DFT results

[harmonic transition-state theory on optB88-vdW//rev-vdW-DF2] surface reaction CHCCH_ads → CHC_ads + CH_ads at the Hf/N-terminated (100) surface of HfN (remark: the same calculation in rev-vdW-DF2 missed its lab check on barriers; the saddle is mainly another motion than the bond's breaking): log10 of the forward rate constant in s⁻¹ (200 °C) = -10.6, log10 of the forward rate constant in s⁻¹ (300 °C) = -6.5, log10 of the forward rate constant in s⁻¹ (400 °C) = -3.6, log10 of the backward rate constant in s⁻¹ (300 °C, per site at unit coverages) = 5.5